Within HISS, AlNi2P(010) surface in P2_1/c, no. 14 (10.9 Å thick film) is found to have a theoretical bandgap of 0.00 eV.

Within PBEsol+SOC, VH4O2I2 in C2/m, no. 12 is found to have a theoretical bandgap of 0.72 eV.

Ru4Nb3Ta(110) surface in P4/mmm, no. 123 (8.6 Å thick film) was studied in HSE06 hybrid DFT, where its theoretical bandgap equals 0.00 eV.

Within HSE06 hybrid DFT, Ge2Si(10-10) surface in P-3m1, no. 164 (H-terminated 6.8 Å slab) is found to have a theoretical bandgap of 2.12 eV.